Calculated properties

- tetragonal InGaN2 [P-4m2, no. 115]: revPBE (remark: doubtful: it includes the strain energy of another functional's geometry) energy of mixing from GaN and InN in the F-43m structure 52.46 meV/atom